cubic perovskite SZO by optB88-vdW -> formation energy -3.70 eV per atom [experiment: SrZrO3 (Pnma): formation enthalpy -422.6 kcal/mol (298 K)]
Nb2LiKO6 [R3m], +1.6% (0001) biaxial strain by PET-OMat-S (machine-learned potential) -> volume 17.8 Å³ per atom
RhBaSrO4 [I4mm], +1.2% (001) biaxial strain by PET-OMat-S (machine-learned potential) -> volume 15.2 Å³ per atom
lacunar spinel GaMo4Se8, -0.5% (111) biaxial strain by DFT (PBEsol) (remark: doubtful) -> density of states within about 0.4 eV of the Fermi level 0.373 states/eV per atom, spin polarisation near the Fermi level -20.60 %